According to r2SCAN meta-GGA, gold interstitial in hydrogenated silicon nitride glass (SiN:H), 20 at.% hydrogen (defect charge -1, energetically preferred site of each cell, arithmetic mean over cells) (remark: this method missed its lab check; the glass is a bond-switching model) has a distance between Au and the closest atom of 1.77 Å.
According to HSE06 on r2SCAN geometries, an In atom (bonded to 5 O; 3.87 Å from the defect) at an O vacancy holding two H (charge 0; as two H on metals; the missing O was bonded to 4 In; nearest metals In at 2.2 Å, In at 2.2 Å, In at 2.3 Å, In at 2.4 Å and Ga at 3.7 Å) in amorphous ternary oxide containing indium and gallium in a mole ratio of 2 to 1 (remark: such values missed their lab check, which had only other elements; a learned potential made the glass) has a C_Q(¹¹⁵In) of -146 MHz.
According to HSE06 hybrid DFT, interstitial Co in zinc-blende Si0.5Ge0.5 (space group F-43m, no. 216) (an ordered alloy, charge +1, spin 1, about Td symmetry, nucleus: Co with 4 Si at 2.45 to 2.46 Å and 6 Ge at 2.80 to 2.81 Å, part of the defect and with the most spin) (remark: transition-metal guests' couplings missed their lab check; the orbital term is left out, and may be large) has a ⁵⁹Co Fermi contact coupling constant of -123 MHz and a ⁵⁹Co dipolar hyperfine term A_dip (A∥ = A_iso + 2A_dip) of 0.00 MHz.
According to HSE06 hybrid DFT, a pair made of a B substitutional and interstitial H in cubic diamond (carbon) (spin state with total moment 0 μB for defect charge 0 and 1 μB for defect charge -1) (remark: the pair isn't bound at some charges; other motions may carry the capture; the carrier changes its orbital on the way; one vibration describes it poorly; from an extrapolated curve; such barriers missed their lab check, and real ones can be far lower) has a Marcus-theory energy barrier to hole capture, initial charge -1 of 0.36 eV.
At the HSE06 ΔSCF level, an O atom (bonded to 3 Zr at 1.96 to 2.18 Å; 3.3 Å from the defect's centre; 1.5 Å into the amorphous ZrO2 from the interface) at an O vacancy (charge +1; spin moment 1 μB; 2.8 Å into the amorphous ZrO2 from the interface) in a stack of amorphous ZrO2 on an amorphous SiO2 substrate (remark: atoms' shifts narrowly missed their lab check; one small model of the interface; the mean of any spin-split line; includes a wider rearrangement of the stack; atoms move off their sites) shows an EB(O 1s, with defect) − EB(O 1s, same atom without defect) of 0.71 eV.
At the r2SCAN meta-GGA level, an O vacancy near the interface of HfO2/SiO2 on Si(001) (model 2) (4.6 Å into the amorphous HfO2 from interface 3, the second interface of SiO2 with HfO2, at a site bonded to 3 Hf, Fermi level at the VBM of Si, against O2 molecules) (remark: one site in one model; not checked against measurements) shows a defect formation energy in charge state 0 of 7.02 eV.
At the r2SCAN+rVV10 level, La in place of Hf paired with a vacancy of O at the 180° domain wall on (100) in polar orthorhombic (Pca21) HfO2 (with the tetragonal pattern reversed and the polar layers in register, charge +1, defect at (0, 0, 0) and (-0.25, -0.25, 0.25) of the non-polar parent's cell, 3-fold O site, one defect per 51 Å² of wall, wall moving with oxygen crossing the cation plane) (remark: not checked against measurements; the wall slides freely from some places; a well on the path isn't counted; uncorrected for its images' field, which can attract the wall) shows a ΔE_barrier for the DW to pass the defect, overall, easier direction of 1.171 eV and an overall activation energy for the domain wall to cross the defect, harder direction of 1.303 eV.
According to r2SCAN-D4/SMD//B3LYP-D4 with 12 explicit outer waters, the ionization equilibrium [Y(C6H4O2)(H2O)6]⁺ ⇌ H⁺ + [Y(C6H4O2)(OH)(H2O)5] in aqueous media (ligand, in any protonation state: catecholate) (remark: the same calculation in ωB97M-V/SMD missed its lab check; the method's mean absolute error on like measurements is 2.6 log units) has a negative base-10 logarithm of the acid dissociation constant at 25 °C of 8.6.
According to PBEsol ΔSCF on r2SCAN+rVV10 geometries, a Br atom (bonded to 3 Cu of the surface; one of 3 alike) of reacted SbBr3 (split into Sb (on Cu) and 3 × Br (on Cu)) on bare (111)-oriented copper surface (surface concentration Γ = 1.14 nm⁻²) (remark: not checked against measurements; other products may be lower) has a Br 3d5/2 BE shift (after adding the work function of the surface without adsorbates, reference: Br attached to Sb in SbBr3 vapor) of -2.19 eV.
According to rev-vdW-DF2, the band of the C-H stretch of CH bonded to two C and Hf (8 modes per cell) at the reacting site after the step Si-H* + Hf(MeCp)2Me(OMe) → Si-Hf(MeCp)2(OMe)* + CH4 on Si(100)-(2×1), with one H on each dimer atom (1.2 nm² cell) (remark: the product may have lower forms) has a mean internuclear distance r of the bonds taking part in the stretch of 1.090 Å.
According to HSE06 hybrid DFT, V_O with 2 added F near the m-HfO2(001)/a-SiO2 interface (within monoclinic HfO2, 2.5 Å away from interface no. 1) (remark: one site in one model) has a total spin magnetization in charge state +2 of 0.00 μB.
At the r2SCAN+rVV10 level, interstitial Ru in ordered GeSe0.75S0.25 (space group P-1, no. 2) (alloy with an ordered atomic arrangement) shows a distance between Ru and its nearest neighbor Ge in the +2 charge state of 2.34 Å, a distance between Ru and its nearest neighbor Ge in the +1 charge state of 2.35 Å, a distance between Ru and its nearest neighbor S in the -1 charge state of 2.36 Å and a distance between Ru and its nearest neighbor S in the -2 charge state of 2.33 Å.
According to r2SCAN+rVV10//rev-vdW-DF2, the reaction cyclo[C(CH2CH3)(SiH2)CHCHCHCH]* → cyclo[C(CH2CH3)(SiH)CHCHCHCH]* + H* on Co/Si-terminated CoSi2(110) (remark: the same calculation in rev-vdW-DF2 missed its lab check; no saddle was found on the path) has an energy of the highest point on the proposed path relative to the adsorbed reactant of 0.09 eV.
According to PBEsol on HSE06 geometries, Zr substituting for La in hexagonal lanthanum oxide (charge 0, spin 1/2, about Cs symmetry, nucleus: O with 1 Zr at 2.15 Å and 3 La at 2.32 to 2.37 Å, 2.15 Å from the atom with the most spin) (remark: this charge is never the stable one; the sign means little, as η is near 1) has an e²qQ/h for ¹⁷O of -1.18 MHz.
At the RPBE//r2SCAN+rVV10 level, the reaction OH(surface) + HBr(g) → Br(surface) + H2O(g) on hydroxylated rutile-phase SnO2(110) with 4.7 and 4.7 nm⁻² of terminal and bridging OH respectively, after substituting Br for 2.3 nm⁻² of OH (surface unit cell of 1.29 nm²) (remark: not checked against measurements; sensitive to the slab's thickness) shows a mean energy change of the reaction on going from zero to this coverage of -0.31 eV and a coverage-averaged reaction energy, 0.8 nm⁻² → this coverage of -0.29 eV.
According to transition-state theory with Eckart tunneling on PW6B95-D3(BJ)//ωB97X-D3(BJ), SiBr4 + SiH2Cl2 → SiHBr3 + SiHBrCl2 (gas-phase ligand exchange) (remark: not checked against measurements) has a log₁₀ of the rate coefficient in cm³ molecule⁻¹ s⁻¹ at 100 °C in the high-pressure limit of -38.2, a log₁₀ of the rate coefficient in cm³ molecule⁻¹ s⁻¹ at 200 °C in the high-pressure limit of -33.3, a log₁₀ of the rate coefficient in cm³ molecule⁻¹ s⁻¹ at 300 °C in the high-pressure limit of -30.1 and a log₁₀ of the rate coefficient in cm³ molecule⁻¹ s⁻¹ at 400 °C in the high-pressure limit of -27.8.